DFT results

r2SCAN+D3(BJ) run on In₄GaAlN₆ (indium gallium aluminum nitride) in Cm finished: calculated VBM–CBM gap = 1.01 eV